DFT results

r²SCAN+rVV10 run on (101) surface of α-cristobalite SiO2 with 4.9 Q³ silanols/nm², band of the Sn-O stretch of OH bonded to Sn (the higher in wavenumber of 2 such; one mode per cell) at the reacting site before the step Sn-O-H* + HfCl4 → Sn-O-HfCl3* + HCl (earlier: SnCl4 binds at O-H and loses Cl as HCl, then H2O replaces the grafted group's Cl with OH, releasing HCl (three times)), 1.6 nm² surface cell (remark: such values missed their lab check in r2SCAN+rVV10) finished: ω_harm = 629 1/cm
DFT (PBEsol) run on β-Si3N4(0001) with 6.0 NH2 and 6.0 NH per nm², band of the wag of NH2 bonded to Hf and Si (the lower in wavenumber of 2 such; one mode per cell) at the reacting site before the step N-HfCl2(NH2)* + NH3 → N-HfCl(NH2)2* + HCl (earlier: HfCl4 binds at N-H and loses Cl as HCl, then NH3 replaces the grafted group's Cl with NH2, releasing HCl), 1.5 nm² cell (remark: such values missed their lab check in r2SCAN+rVV10) finished: ω_harm = 839 1/cm
RPBE at r²SCAN's lattice run on monoclinic zirconium(IV) oxide, chlorine-hydrogen pair (Cl_O–H_i), charge -1, at a 3-fold site of O, C1 symmetry, local vibrational mode: the 2nd highest of 3 finished: harmonic frequency calculated in the 72-atom host supercell with one k-point = 1166 1/cm
DFT (PBEsol) run on O-covered Mo(110) (2×1, 0.5 ML, threefold hollows), band of the rock of NH2 bonded to Mo and N (mixed with the twist of NH2 bonded to Mo and N; bend of NH bonded to two Mo and N; one mode per cell) at the reacting site after the step N2H4 → NHNH2* + H* (N2H4 dissociates at a bond to H), 1.1 nm² surface cell (remark: such values missed their lab check in r2SCAN+rVV10; the product may have lower forms) finished: ω_harm = 619 1/cm
r²SCAN+rVV10 run on amorphous InGaZnO4 with 6.9 OH/nm², gain peak (mostly the O-H stretch of OH bonded to Al and In) in the infrared difference spectrum (after less before, reacting groups only, field normal to the surface, 20 cm-1 line width) of the step O-H* + AlMe3 → O-AlMe2* + CH4, 1.2 nm² surface cell (remark: such values missed their lab check in r2SCAN+rVV10; one small patch, and a learned potential made the glass; the product may have lower forms) finished: ω_harm = 3839 1/cm
DFT (PBEsol) run on Ru(0001) with no preadsorbed species, band of the W-F stretch of F bonded to Ru and W (the higher in wavenumber of 2 such; one mode per cell) at the reacting site before the step WF5* → WF4* + F* (earlier: WF6 dissociates at its bond to F), 1.0 nm² surface cell (remark: such values missed their lab check in r2SCAN+rVV10) finished: ω_harm = 424 1/cm
HSE06 at r²SCAN's lattice run on wurtzite zinc monoxide, lithium-lithium pair (Li_Zn–Li_i), charge 0, Cs symmetry, local vibrational mode: the highest of 8, shared by the defect's Li and Li (remark: its lab check passed, but had no case like this; the structure may be metastable in r2SCAN) finished: harmonic vibrational wavenumber = 727 1/cm
r²SCAN+rVV10 run on Ir(111) with no preadsorbed species, band of the rock of CH3 bonded to N (mixed with the antisymmetric N-C stretch of CH3 bonded to N; the 2nd highest in wavenumber of 3 such; 6 modes per cell) at the reacting site after the step Ti(NMe2)4 → Ti(NMe2)3* + NMe2*, 1.0 nm² surface cell (remark: such values missed their lab check in r2SCAN+rVV10; the product may have lower forms) finished: harmonic vibrational frequency (intensity-weighted average) = 1139 1/cm, harmonic frequency with H replaced by D = 937 1/cm
r²SCAN+rVV10 run on hydroxylated monoclinic HfO2(-111), with 2.3 terminal OH and 2.3 bridging OH per nm², band of the O-H stretch of hydrogen-bonded OH bonded to two Hf (the lower in wavenumber of 2 such; one mode per cell) at the reacting site after the step O-H* + MoF6 → O-MoF5* + HF, 1.3 nm² cell (remark: such values missed their lab check in r2SCAN+rVV10; other bonds also changed, which the equation doesn't show; the product may have lower forms) finished: ω_harm = 3191 1/cm, harmonic frequency with H replaced by D = 2326 1/cm
r²SCAN+rVV10 run on unpassivated Ge(100) reconstructed into asymmetric dimers with p(2×2) periodicity, band of the umbrella of CH3 bonded to N (mixed with the antisymmetric deformation of CH3 bonded to N; 8 modes per cell) at the reacting site after the step Hf(NMe2)4 → Hf(NMe2)3* + NMe2*, 1.3 nm² surface cell (remark: the product may have lower forms) finished: harmonic vibrational frequency (intensity-weighted average) = 1423 1/cm, harmonic frequency with H replaced by D = 1064 1/cm
DFT (r2SCAN) run on 4H-SiC (P63mc), Si on C's site next to interstitial N, 4H polytype, charge +1, C1 symmetry, local vibrational mode: the 2nd highest of 5, in a phonon gap (remark: its lab check passed, but had no case like this) finished: harmonic vibrational wavenumber = 709 1/cm, harmonic frequency with the defect's ²⁸Si replaced by ³⁰Si = 706 1/cm, harmonic frequency with ¹³C replacing one ¹²C atom 2.10 Å from the defect's Si = 704 1/cm
RPBE run on 2H-tungsten(IV) sulfide, tantalum-hydrogen pair (Ta_W–H_i), 2H polytype, at the measured lattice, charge 0, C2v symmetry, local vibrational mode: the 2nd highest of 4 finished: harmonic vibrational wavenumber = 1591 1/cm
DFT (r2SCAN) run on zinc-blende cadmium(II) telluride (F-43m), vacancy-hydrogen pair (V_Te–H_i), charge +1, C2v symmetry, local vibrational mode: the 2nd highest of 3, a bend or wag of H across its bonds to Cd and Cd finished: harmonic vibrational wavenumber = 660 1/cm, harmonic frequency calculated in the 64-atom host supercell with one k-point = 664 1/cm, ω_harm (defect H → D) = 469 1/cm
DFT (PBEsol) run on bare GaN(10-10), band of the antisymmetric C-H stretch of CH3 bonded to N (mixed with the symmetric C-H stretch of CH3 bonded to N; the 3rd highest in wavenumber of 3 such; one mode per cell) at the reacting site after the step Hf(NMe2)4 → Hf(NMe2)3* + NMe2*, 1.0 nm² cell (remark: the product may have lower forms) finished: ω_harm = 2877 1/cm
r²SCAN+rVV10 run on Si(100)-(2×1) with 0.5 ML OH and 0.5 ML H (one of each on every dimer, OH all on one side of the row), band of the bend of SiH bonded to three Si (4 modes per cell) at the reacting site before the step O-H* + O-MoO2Cl* → (O)2MoO2* + HCl (earlier: MoO2Cl2 binds at O-H and loses Cl as HCl), 1.2 nm² surface cell finished: harmonic vibrational frequency (intensity-weighted average) = 616 1/cm, harmonic frequency with H replaced by D = 458 1/cm
r²SCAN+rVV10 run on bare Al(111), band of the antisymmetric N-C stretch of CH3 bonded to N (mixed with the rock of CH3 bonded to N; the higher in wavenumber of 2 such; one mode per cell) at the reacting site before the step SiMe3* → SiMe2* + Me* (earlier: SiMe3(NMe2) dissociates at its bond to NMe2), 1.1 nm² cell (remark: such values missed their lab check in r2SCAN+rVV10) finished: ω_harm = 1112 1/cm
r²SCAN+rVV10 run on O-covered W(110) (2×1, 0.5 ML, threefold hollows), band of the W-O stretch of O bonded to Hf and three W (the 3rd highest in wavenumber of 3 such; one mode per cell) at the reacting site after the step HfCl4 → HfCl3* + Cl*, 1.1 nm² surface cell (remark: such values missed their lab check in r2SCAN+rVV10; the product may have lower forms) finished: ω_harm = 328 1/cm
rev-vdW-DF2 run on bare Rh(111), band of the bend of CH bonded to two C and Rh (the 5th highest in wavenumber of 6 such; 2 modes per cell) at the reacting site before the step C5H5* + H* → CpH (earlier: CpH dissociates at a bond to H), 1.0 nm² cell (remark: such values missed their lab check in r2SCAN+rVV10) finished: harmonic vibrational frequency (intensity-weighted average) = 874 1/cm
DFT (r2SCAN) run on 2H-moly disulfide (P63/mmc), carbon-rhenium pair (C_S–Re_Mo), 2H polytype, at the measured lattice, charge +1, Cs symmetry, local vibrational mode: the 3rd highest of 3 finished: harmonic vibrational wavenumber = 605 1/cm, harmonic frequency with ¹³C substituted for ¹²C at the defect C atom = 585 1/cm
DFT (r2SCAN) run on zinc-blende SiGe, oxygen-oxygen pair (O_i–O_i), an ordered alloy, charge 0, Cs symmetry, local vibrational mode: the 3rd highest of 7, shared by the defect's O and O finished: harmonic vibrational wavenumber = 598 1/cm, harmonic frequency calculated in the 64-atom host supercell with one k-point = 601 1/cm, harmonic vibrational wavenumber after ¹⁶O → ¹⁸O substitution of both defect O atoms = 577 1/cm, ω_harm (²⁸Si → ³⁰Si at one Si 1.61 Å from defect O) = 592 1/cm
DFT (r2SCAN) run on zinc-blende aluminium arsenide (F-43m), carbon at the arsenic position, charge -1, Td symmetry, local vibrational mode: the highest of 4, 3-fold degenerate finished: harmonic vibrational wavenumber = 613 1/cm, harmonic frequency calculated in the 64-atom host supercell with one k-point = 599 1/cm, harmonic frequency with ¹³C substituted for ¹²C at the defect C atom = 593 1/cm
RPBE at r²SCAN's lattice run on cuprite red copper oxide, vacancy-hydrogen pair (V_Cu–H_i), charge 0, C3v symmetry, local vibrational mode: the 2nd highest of 5, a bend or wag of H across its bond to O, 2-fold degenerate (remark: may depend on the cell's size and k-points) finished: harmonic vibrational wavenumber = 1219 1/cm
PBEsol at r²SCAN's lattice run on calcium difluoride (Fm-3m), yttrium-hydrogen pair (Y_Ca–H_i), charge 0, C4v symmetry, local vibrational mode: the highest of 3, mainly a stretch of Y-H finished: harmonic vibrational wavenumber = 1029 1/cm